First-principles data

r²SCAN+rVV10 gives a freestanding (111)-oriented Hf$_{0.5}$Zr$_{0.5}$O$_{2}$ thin film 8 cation layers thick, cut from the ferroelectric orthorhombic Pca2_1 phase (polar axis c, Hf and Zr in alternate planes, in-plane lattice relaxed, with areas as cut, bare) (remark: not checked against measurements; the k-mesh can miss a band edge) a χ (bulk CBM, P⁺ surface) of 1.09 eV and an EA (bulk band edge, negative polar face) of 4.38 eV.
r²SCAN+rVV10 predicts that free-standing α-Al$_{2}$O$_{3}$ in the corundum structure (R-3c, (0001) slab, thickness = 8 cation layers) (indexed on a 4.8 × 4.8 × 13.0 Å cell, with 1 × (3 O replaced by 2 N) on each face per 20 Å² cell) (remark: not checked against measurements; it may have no barrier to the lower form; only metastable; the k-mesh can miss a band edge) has an E$_{vac}$ − E$_{CBM}$(bulk) at the surface with the higher vacuum level of 1.61 eV and an electron affinity (EA) based on the bulk conduction band edge, on the side where the vacuum level is lower of 0.40 eV.